{"formula": "Ti₂HfSi₃", "sg": "P1̄, no. 2", "xc": "DFT-r2SCAN", "density [g/cm³]": 6.390, "mean distance to the nearest neighbour [Å]": 2.485, "lattice constant a [Å]": 5.115, "lattice constant b [Å]": 6.247, "lattice constant c [Å]": 6.260}
{"formula": "CrMnSe4", "sg": "C2/m", "xc": "r2SCAN+rVV10", "density [g/cm³]": 5.691, "mean distance to the nearest neighbour [Å]": 2.478, "lattice constant a [Å]": 12.88, "lattice constant b [Å]": 3.545, "lattice constant c [Å]": 6.144, "β of the conventional cell [°]": 118.4}
{"formula": "Pb₅Au₂", "sg": "R3̄m, no. 166", "xc": "DFT-r2SCAN", "density [g/cm³]": 11.61, "mean distance to the nearest neighbour [Å]": 2.987, "lattice constant a [Å]": 4.753, "lattice constant c [Å]": 31.36, "mean distance from the Au site to its 8 nearest neighbours [Å]": 3.022}
{"formula": "AlLaF₆", "sg": "Fm3̄m, no. 225", "case": "under uniaxial strain of -2% in the [110] direction", "xc": "DFT-HSE06", "density [g/cm³]": 3.291, "mean distance to the nearest neighbour [Å]": 1.872, "shortest distance from F to its first shell of neighbours [Å]": 1.806, "longest distance from F to its first shell of neighbours [Å]": 1.810, "mean transverse strain [%]": 0.797}
{"formula": "Ba3SrFe2Se9", "sg": "P3m1", "case": "at 6 GPa", "xc": "DFT-r2SCAN", "remark": "not the ground state", "density [g/cm³]": 5.870, "mean distance to the nearest neighbour [Å]": 2.593, "shortest distance from Ba to its first shell of neighbours [Å]": 3.403, "change in volume [%]": -15.72}
{"formula": "tetrachlorosilane", "sg": "C2/c, no. 15", "xc": "HSE06+D3", "density [g/cm³]": 1.804, "mean distance to the nearest neighbour [Å]": 2.016, "lattice constant a [Å]": 11.65, "β of the conventional cell [°]": 118.0, "mean distance from the Cl site to its first shell of neighbours [Å]": 2.016, "lab value": "SiCl4 (phase not stated): density = 1.9 g/cm³ (solid)"}
{"formula": "BeTl2GeTe4", "sg": "Fmm2", "xc": "DFT-r2SCAN", "density [g/cm³]": 6.849, "mean distance to the nearest neighbour [Å]": 2.725, "lattice constant a [Å]": 12.04, "lattice constant b [Å]": 12.12, "lattice constant c [Å]": 19.96}
{"formula": "Al₃Ta₅", "sg": "I4/mcm, no. 140", "xc": "DFT-r2SCAN", "density [g/cm³]": 12.07, "mean distance to the nearest neighbour [Å]": 2.687, "lattice constant a [Å]": 10.32, "lattice constant c [Å]": 5.098, "mean distance from the Al site to its 10 nearest neighbours [Å]": 2.781}
{"formula": "InSc₃La₄O₁₂", "sg": "P1̄, no. 2", "xc": "DFT-r2SCAN", "density [g/cm³]": 6.106, "mean distance to the nearest neighbour [Å]": 2.163, "lattice constant a [Å]": 5.695, "lattice constant b [Å]": 5.845, "lattice constant c [Å]": 8.147, "mean distance from the Sc site to its 6 nearest neighbours [Å]": 2.115}
{"formula": "carbon ditelluride", "sg": "P4₁2₁2, no. 92", "case": "under 2 GPa", "xc": "r2SCAN+rVV10", "density [g/cm³]": 6.441, "mean distance to the nearest neighbour [Å]": 2.186, "shortest distance from Te to another atom [Å]": 2.186}
{"formula": "TaB2F8", "sg": "C2/m", "xc": "r2SCAN+D3(BJ)", "density [g/cm³]": 4.028, "mean distance to the nearest neighbour [Å]": 1.461, "lattice constant a [Å]": 11.65, "lattice constant b [Å]": 4.853, "lattice constant c [Å]": 5.275, "β of the conventional cell [°]": 101.4}
{"formula": "AgPd₄W", "sg": "Pmmm, no. 47", "xc": "DFT-r2SCAN", "density [g/cm³]": 12.96, "mean distance to the nearest neighbour [Å]": 2.682, "lattice constant a [Å]": 2.772, "lattice constant b [Å]": 3.996, "lattice constant c [Å]": 8.295, "mean distance from the W site to its 12 nearest neighbours [Å]": 2.754}
{"formula": "La2Pt3Zn3", "sg": "Amm2", "xc": "DFT-r2SCAN", "density [g/cm³]": 10.85, "mean distance to the nearest neighbour [Å]": 2.720, "lattice constant a [Å]": 4.495, "lattice constant b [Å]": 5.959, "lattice constant c [Å]": 12.10, "mean distance from the Zn site to its first shell of neighbours [Å]": 2.823}
{"formula": "ZnMo₂O₄", "sg": "Fd3̄m, no. 227", "case": "under uniaxial strain of +1.5% in the [110] direction", "xc": "DFT-r2SCAN", "density [g/cm³]": 6.851, "mean distance to the nearest neighbour [Å]": 1.949, "shortest distance from O to its first shell of neighbours [Å]": 1.882, "longest distance from O to its first shell of neighbours [Å]": 2.117, "mean transverse strain [%]": -0.664}
{"formula": "Fe5Co2Ge", "sg": "I4/mmm", "xc": "DFT-PBEsol", "density [g/cm³]": 8.619, "mean distance to the nearest neighbour [Å]": 2.452, "lattice constant a [Å]": 5.782, "lattice constant c [Å]": 5.415, "mean distance from the Co site to its 8 nearest neighbours [Å]": 2.452}
{"formula": "Na2TlInCl4", "sg": "Imma", "xc": "DFT-HSE06", "density [g/cm³]": 3.743, "mean distance to the nearest neighbour [Å]": 2.969, "lattice constant a [Å]": 8.581, "lattice constant b [Å]": 8.620, "lattice constant c [Å]": 12.16, "mean distance from the Cl site to its 6 nearest neighbours [Å]": 3.048}